First-principles data

Calculations on the ligand transfer Cl* + Al(CH3)3 → CH3* + AlCl(CH3)2, which hands CH3 to the added Co atom (originally bonded to 4 Cl) on CoCl₂(101̄4) with a single CoCl₂ unit added (1.49 nm² surface cell) with HSE06-D3(BJ)//r2SCAN+rVV10 (remark: not checked against measurements) yield an E_ads before reaction (negative = bound) of -1.49 eV and an energy of the separated products relative to the separated reactants of 0.13 eV.

With HSE06, we obtain for interstitial Cl in GaAlSb2 in P-4m2 (an ordered alloy, with the pure elements as reservoirs) (remark: a lower state may be missing; not checked against measurements) a defect formation enthalpy with the Fermi energy at midgap of 0.69 eV, a thermodynamically stable charge state at EF = E_VBM + Eg/2 of -1 e, a formation energy (charge +1, Fermi level at VBM) of 0.41 eV and a formation energy (charge -1, Fermi level at VBM) of 1.24 eV.

With r2SCAN, we obtain for an O atom (bonded to 1 Ga and 3 Zn; 2.71 Å from the defect) at an O vacancy holding one H (charge +1; as H on metal; the missing O was bonded to 4 Zn; nearest metals Zn at 1.9 Å, Zn at 2.0 Å, Zn at 2.0 Å, Zn at 2.4 Å and Zn at 3.1 Å) in amorphous gallium-zinc oxide (1:5 Ga:Zn) (remark: such values missed their lab check; a learned potential made the glass) a ¹⁷O quadrupolar coupling constant C_Q of 2.36 MHz and an EFG tensor asymmetry of 0.52.

Calculations on the gas-phase reaction Cr(CO)5(CNMe) → Cr(CO)5 + CNMe (CNMe: methyl isocyanide) with a collision-limit estimate on ωB97M-V//PBE0-D3(BJ) (remark: not checked against measurements) yield an upper-bound log10 k(p→∞) at 200 °C, with k in s⁻¹ of -1.4, an upper-bound log10 k(p→∞) at 300 °C, with k in s⁻¹ of 2.0 and an upper-bound log10 k(p→∞) at 400 °C, with k in s⁻¹ of 4.4.

Calculations on a Ga atom (bonded to 4 O at 1.82 to 1.94 Å) in amorphous In-Ga-Zn oxide (In:Ga:Zn = 2:3:1) (defect-free, quenched sample 6) with r2SCAN with semicore states (remark: such values missed their lab check; a learned potential made the glass) yield a quadrupole interaction constant C_Q of the ⁷¹Ga nucleus of 23.3 MHz.

With PBEsol on r2SCAN geometries, we obtain for an added W atom in a-LaAlO₃ (charge state 0, averaged over the lowest-energy site in each cell) (remark: not checked against measurements; a learned potential made the glass) a solution energy referenced to bulk W of 4.79 eV and a formation energy with μ_W set to the energy of an isolated W atom of -4.36 eV.

Calculations on an I atom (bonded to Ti of the surface) of reacted SiI4 (split into I3Si (on Ti) and I (on Ti)) on clean (100)-oriented TiN surface (coverage = 0.86/nm2) with r2SCAN ΔSCF on r2SCAN+rVV10 geometries (remark: not checked against measurements; other products may be lower) yield an I 3d5/2 BE shift (after adding the work function of the surface without adsorbates, reference: I attached to Si in SiI₄ vapor) of -4.87 eV, an I 3d5/2 BE shift, initial-state part (adsorbate-free surface WF added, reference: I bonded to Si in gas-phase SiI₄) of -3.01 eV and an electronic relaxation part of the work-function-corrected iodine 3d5/2 XPS shift vs. I attached to Si in SiI₄ vapour (Φ of the adsorbate-free surface added) of -1.86 eV.

With RPBE//rev-vdW-DF2, we obtain for the reaction CCCHCC* → CCHCC* + C* on Al/Cu-terminated θ-CuAl2(101) (remark: the saddle has no imaginary mode on a rigid slab; the barrier may be too low, as DFT didn't follow the whole path) an energy barrier for the surface reaction from the adsorbed initial state of 1.71 eV.

Calculations on a Ga atom (bonded to 5 O at 1.88 to 2.12 Å) in amorphous multicomponent oxide with In, Ga and Zn cations in a mole ratio of 1:4:1 (quenched sample no. 4, free of defects) with LAK on r2SCAN geometries (remark: such values missed their lab check; a learned potential made the glass; the sign means little, as η is near 1) yield a quadrupole interaction constant C_Q of the ⁷¹Ga nucleus of -10.0 MHz.

With r2SCAN, we obtain for an added Ge atom in a-Ni₅₀Ta₅₀ (relaxation started from the biggest holes in the network, averaged over sites) (remark: this method missed its lab check; a learned potential made the glass; single hops understate the barrier to diffusion) a lowest single-hop migration barrier of 1.25 eV.

With rev-vdW-DF2, we obtain for an ordered monolayer of the alkyne C10H18 (C-H* + R-C≡CH → C-CH=CHR*, R = octyl) on H-saturated diamond(111) with a single H bonded to each surface C atom (areal density 4.56 nm⁻², 1-molecule supercell) (remark: not checked against measurements) a monolayer formation energy per molecule from the uncoated substrate and the vapor (negative values favorable) of -1.85 eV and an areal reaction energy ΔE/A (uncoated surface and gas as reference, ΔE < 0 favorable) of -8.4 eV/nm².

With r2SCAN+rVV10, we obtain for the band of the rock of CH3 bonded to C (the highest in wavenumber of 3 such; one mode per cell) at the reacting site after the step AlMe2(OiPr) → AlMe(OiPr)* + Me* on bare Mo(110) (1.1 nm² cell) (remark: not checked against measurements; the product may have lower forms) an absolute IR intensity A per cell (E-field perpendicular to the surface) of 8.3 km/mol.